Compound  Space group  System  Method  Energy relative to the unstrained cell [meV/atom]  Uniaxial stress, positive in tension [GPa]
Ge<sub>3</sub>Si<sub>6</sub>C  Cm, monoclinic  under uniaxial strain of +1.5% in the [001] direction  GFN1-xTB (tight binding)  2.060  2.147